Calculated properties

PbSrCu2Lu2S6 in No. 38, ε_[100] = -1.5%, uniaxial by hybrid DFT (HSE06) -> distance from strontium to the furthest atom in its first coordination sphere 3.085 angstrom, mean transverse normal strain 0.326 %
ordered Sr3Si0.75Ge0.25O in No. 6, ε_[001] = +1.5%, uniaxial by DFT (r2SCAN) -> distance from strontium to the furthest atom in its first coordination sphere 2.589 angstrom, mean transverse normal strain -0.306 %
strontium trisulfide in No. 41, +2.4% equibiaxial strain in (001) by hybrid DFT (HSE06) -> distance from strontium to the furthest atom in its first coordination sphere 3.590 angstrom, lattice strain perpendicular to the (001) planes -2.137 %
Mg2Sr3P4 in No. 12, +2% equibiaxial strain in (100) by DFT (r2SCAN) -> distance from strontium to the furthest atom in its first coordination sphere 3.679 angstrom, lattice strain perpendicular to the (100) planes -0.875 %
BaSrAl4S8 in C222 by hybrid DFT (HSE06) -> distance from strontium to the furthest atom in its first coordination sphere 3.211 angstrom
Ni3Cr3Ca2SrP6 in No. 22, under an applied pressure of 6 GPa by DFT (r2SCAN) -> distance from strontium to the furthest atom in its first coordination sphere 3.251 angstrom, ΔV/V0 -7.695 %